Calculated properties

| compound | symmetry | system | method | result |
|---|---|---|---|---|
| AgCuHgSnS₄ | I-4 | +0.5% (100) biaxial strain | vdW-DF2 | average volume per atom 26.0 A^3/atom |
| LuTaN2 | P63/mmc | - | MACE-MPA-0 (machine-learned potential) | lowest optical phonon frequency at Γ (imaginary shown as negative) 93.19 cm^-1 |
| Ti₂Si₅C₇ | R3m | - | HSE | calculated E_gap 1.76 eV |
| FeSeS | Pmn2₁ | strained +2.25% in shear between [010] and [001] | RS-DDH | calculated E_gap 1.19 eV |